First-principles data

PBEsol on rescaled r2SCAN geometries gives the Ti-Cl complex formed by replacing two Cu atoms with one Ti and one Cl in Cu [Fm3̄m] (108-site supercell, 4.58 Å apart, on lattice sites 4.37 Å apart, sharing 2 host neighbours) (remark: the same calculation in r2SCAN missed its lab check on indium's pairs in Cu and Ag) a binding energy (positive if they attract) of 0.054 eV.